Calculated properties

We ran r²SCAN on orthorhombic TaPt₃ (space group Pmmn) and found that its incompressibility is 285 GPa.